Computed values

formula  symmetry  system  theory  remark  result
B1 scandium(III) nitride  -  (110) surface plane, slab thickness = 6.3 Å  PBEsol  -  surface energy γ 2.73 J m⁻²
InGaAs2  P3m1  (11-20) surface plane, slab thickness = 4.1 Å  PBEsol  -  conduction band minimum below the vacuum level 3.75 eV
CuSnO2  P4mm  sheet, 2 layers  PBE  doubtful  work function Φ 4.76 eV
rock salt caesium chloride  Fm-3m  (001) surface plane, slab thickness = 13.8 Å  PBEsol  -  conduction band minimum below the vacuum level 1.08 eV
PdPtSi  Pm  -  PET-OMat-S (machine-learned potential)  -  G_VRH 48.55 GPa; Young's modulus (Voigt–Reuss–Hill average) 134.0 GPa; highest Γ-point phonon frequency of the simulation cell 381.6 cm-1; Poisson's ratio ν_H in the Hill approximation 0.380; longitudinal wave velocity of the polycrystalline aggregate 4.495 km/s; isotropic aggregate V_S 1.977 km/s
Ti2HfCN2  P3m1  neutral B interstitial, 24-atom cell, from the pure elements  PET-OMat-S (machine-learned potential)  -  formation energy 3.03 eV
Ti6Ir7Al16  Fm-3m  -  PBE  doubtful  mean density of states in a window of roughly ±0.4 eV centred on E_F 0.468 states/eV per atom
ScIn2AlGa2N6  Cm  -  rev-vdW-DF2  doubtful: it includes the strain energy of another functional's geometry  E_mix (ref. ScIn2Ga3N6 and ScIn2Al3N6, both Cm) -0.565 meV atom⁻¹